Simulation summary

DFT (PBEsol) gives ZnB2N2 (space group P-3m1) a mass density of 3.48 g/cm³ and a D(EF) of 0.05 per eV per atom. DFT (PBEsol) predicts that ZrTiGa (space group P63/mmc) has a mass density of 6.54 g/cm³ and a D(EF) of 1.16 per eV per atom. r2SCAN meta-GGA gives Zn2ZrSc (space group Fm-3m, #225) a mass density of 6.03 g/cm³, an energy relative to competing phases of 28 meV atom⁻¹, a cohesive energy Ec of 3.50 eV atom⁻¹ and a D(EF) of 0.76 per eV per atom. DFT (PBEsol) gives Rh2Y (space group Fd-3m, #227) a mass density of 9.49 g/cm³ and a D(EF) of 0.49 per eV per atom. r2SCAN+rVV10 predicts that ScYCl6 (space group R3, #146) has a mass density of 2.60 g/cm³, an energy relative to competing phases of 12 meV atom⁻¹ and a cohesive energy Ec of 4.64 eV atom⁻¹. r2SCAN meta-GGA predicts that Cd2Zr3 (space group I4/mmm, #139) has a mass density of 7.52 g/cm³, an energy relative to competing phases of -1 meV atom⁻¹, a cohesive energy Ec of 3.98 eV atom⁻¹ and a D(EF) of 0.75 per eV per atom. r2SCAN meta-GGA predicts that Pt2BaB2 (space group I4/mmm, #139) has a mass density of 10.27 g/cm³, an energy relative to competing phases of 232 meV atom⁻¹, a cohesive energy Ec of 5.58 eV atom⁻¹ and a D(EF) of 0.26 per eV per atom. r2SCAN meta-GGA predicts that Rb2ZnO2 (space group Cmcm) has a mass density of 4.17 g/cm³, an energy relative to competing phases of 82 meV atom⁻¹ and a cohesive energy Ec of 3.08 eV atom⁻¹. r2SCAN meta-GGA gives In2MgSe4 (space group R-3m, #166) a mass density of 4.83 g/cm³, an energy relative to competing phases of -15 meV atom⁻¹ and a cohesive energy Ec of 3.30 eV atom⁻¹. r2SCAN+rVV10 gives Ho4Sn3S12 (space group R3c) a mass density of 5.46 g/cm³ and an energy relative to competing phases of 85 meV atom⁻¹. vdW-DF3-opt2 gives GeAsTe (space group R-3m, #166) a mass density of 5.55 g/cm³, an energy relative to competing phases of 42 meV atom⁻¹ and a D(EF) of 0.07 per eV per atom. When LuCl3 (C2/m) is measured, the density is 3.98 g/cm³ (given as specific gravity). r2SCAN+rVV10 predicts that LuCl3 (space group Fm-3m, #225) has a mass density of 5.97 g/cm³, an energy relative to competing phases of 666 meV atom⁻¹ and a cohesive energy Ec of 4.09 eV atom⁻¹. r2SCAN meta-GGA gives Ta3K2O4F9 (space group P-6m2, #187) a mass density of 5.35 g/cm³ and a cohesive energy Ec of 5.83 eV atom⁻¹. r2SCAN meta-GGA gives Ba2LaGaO5 (space group Ima2) a mass density of 6.39 g/cm³, an energy relative to competing phases of -14 meV atom⁻¹ and a cohesive energy Ec of 5.74 eV atom⁻¹. r2SCAN+rVV10 predicts that CdBiSe (space group R-3m, #166) has a mass density of 7.08 g/cm³, an energy relative to competing phases of 93 meV atom⁻¹, a cohesive energy Ec of 2.58 eV atom⁻¹ and a D(EF) of 0.01 per eV per atom. r2SCAN+rVV10 predicts that SrSn2Br2F4 (space group I4/mmm) has a mass density of 5.31 g/cm³, an energy relative to competing phases of 24 meV atom⁻¹ and a cohesive energy Ec of 4.22 eV atom⁻¹. r2SCAN+rVV10 predicts that KSbCl4 (space group P2/c, #13) has a mass density of 2.87 g/cm³, an energy relative to competing phases of 22 meV atom⁻¹ and a cohesive energy Ec of 3.00 eV atom⁻¹. r2SCAN meta-GGA gives CsAsO2 (space group P-4, #81) a mass density of 4.21 g/cm³ and a cohesive energy Ec of 3.92 eV atom⁻¹. r2SCAN+rVV10 gives KNbO2 (space group P63/mmc) a mass density of 5.45 g/cm³, an energy relative to competing phases of -22 meV atom⁻¹ and a cohesive energy Ec of 5.74 eV atom⁻¹. r2SCAN meta-GGA predicts that FeTh2Si3 (space group P6/mmm, #191) has a mass density of 8.32 g/cm³, an energy relative to competing phases of -23 meV atom⁻¹, a cohesive energy Ec of 5.77 eV atom⁻¹ and a D(EF) of 0.40 per eV per atom. r2SCAN meta-GGA gives BaSiN2 (space group C2/c, #15) a mass density of 4.94 g/cm³, an energy relative to competing phases of 142 meV atom⁻¹ and a cohesive energy Ec of 5.30 eV atom⁻¹. r2SCAN meta-GGA gives CdAu2Rb2 (space group P4/mbm, #127) a mass density of 7.28 g/cm³, an energy relative to competing phases of 83 meV atom⁻¹, a cohesive energy Ec of 2.09 eV atom⁻¹ and a D(EF) of 0.26 per eV per atom. r2SCAN+rVV10 gives Bi2MgI2 (space group R-3m) a mass density of 6.22 g/cm³, an energy relative to competing phases of 53 meV atom⁻¹ and a cohesive energy Ec of 2.64 eV atom⁻¹. r2SCAN+rVV10 gives Tl2I2O3 (space group P-1, #2) a mass density of 7.18 g/cm³, an energy relative to competing phases of 31 meV atom⁻¹ and a cohesive energy Ec of 2.92 eV atom⁻¹. r2SCAN meta-GGA gives PtTh2H4 (space group I4/mcm, #140) a mass density of 12.30 g/cm³, a cohesive energy Ec of 4.54 eV atom⁻¹ and a D(EF) of 0.496 per eV per atom. r2SCAN meta-GGA gives In2Lu (space group P6/mmm, #191) a mass density of 9.31 g/cm³, a cohesive energy Ec of 3.46 eV atom⁻¹ and a D(EF) of 0.382 per eV per atom. r2SCAN meta-GGA gives PtLaB (space group P213, #198) a mass density of 10.38 g/cm³, an energy relative to competing phases of 185 meV atom⁻¹, a cohesive energy Ec of 6.09 eV atom⁻¹ and a D(EF) of 0.40 per eV per atom. r2SCAN+D4 predicts that MoAsTeSe (space group P-3m1) has a mass density of 6.59 g/cm³ and an energy relative to competing phases of 28 meV atom⁻¹. DFT-LDA predicts that BeMgI4 (space group I-4, #82) has a mass density of 4.41 g/cm³. r2SCAN meta-GGA gives InTl2Li2 (space group I4/mmm, #139) a mass density of 8.02 g/cm³, an energy relative to competing phases of 46 meV atom⁻¹, a cohesive energy Ec of 2.15 eV atom⁻¹ and a D(EF) of 0.27 per eV per atom. r2SCAN meta-GGA gives RuTaH3 (space group Pm-3m, #221) a mass density of 11.67 g/cm³ and a D(EF) of 0.59 per eV per atom. r2SCAN+rVV10 predicts that Ti2Ca2P2H (space group I4/mmm, #139) has a mass density of 3.36 g/cm³, an energy relative to competing phases of 117 meV atom⁻¹, a cohesive energy Ec of 4.42 eV atom⁻¹ and a D(EF) of 0.58 per eV per atom.